First-principles data

| crystal | space group | case | method | remark | result |
|---|---|---|---|---|---|
| Br6Fr2KY | Fm-3m | point defect Y_K×, calculated in a cell of 40 atoms | PBEsol+SOC | doubtful: the moment doesn't fit the electron count, so bands are partly filled on this k-mesh | M_tot per cell 1.738 Bohr magnetons; largest local spin magnetic moment μ_spin 0.601 Bohr magnetons; maximum absolute local orbital moment 0.111 Bohr magnetons |
| Ga7P6As | Cm | Se substituting for P (site 1 of 6), 1 in 12 | LDA | doubtful: it includes the strain energy of another functional's geometry | substitution energy 0.62 eV |
| AgCl3Co | Cmc2_1 | - | rVV10 | not the ground state | magnetic moment 0.60 μB/atom |
| BrHIY | P6_3mc | two-dimensional crystal, thickness of 2 layers | r2SCAN+D3(BJ) | - | cleavage energy E_cl 0.25 J/m² |
| Mo3N4V | P-6m2 | point defect H_i×, calculated in a cell of 32 atoms | PBEsol+DMFT | - | long-time d-shell moment in the paramagnet (maximum over sites) 0.085 Bohr magnetons; largest instantaneous d-shell magnetic moment 1.665 Bohr magnetons |
| Al6Ge5 | R-3c | - | r2SCAN+rVV10 | - | calculated widest band gap in the vicinity of the Fermi level 0.673 eV; calculated energy separation between the highest filled and lowest empty states 0.673 eV |
| Ir3Ta | R-3m | point defect Zr_Ta (site 1 of 2), 1 in every 12 substituted | PET-MAD-S 1.6 (machine-learned potential) | - | substitution energy -0.31 eV |
| C7HfNb2Ta4 | C2/m | point defect V_C× (next to 2 Nb and 4 Ta), calculated in a cell of 28 atoms | PBEsol+DMFT | - | long-time d-shell moment in the paramagnet (maximum over sites) 0.074 Bohr magnetons; largest instantaneous d-shell magnetic moment 1.670 Bohr magnetons |
| NaAgPbSe2 | P2/c | - | SevenNet-l3i5 (machine-learned potential) | - | formation energy -0.54 eV atom⁻¹ |
| potassium nitrite | P2_1/c | (010) surface, 4.8 Å thick film | LDA | - | calculated energy gap 2.64 eV |
| Si3Ti13 | Pmm2 | point defect V_Si× (site 1 of 3), calculated in a cell of 32 atoms | HSE03 | - | density of states within about 0.4 eV of the Fermi energy 0.709 states/eV per atom |
| AuCuRh2Sc4 | R-3m | - | PET-MAD-S 1.6 (machine-learned potential) | - | V/N 17.3 Å³/atom |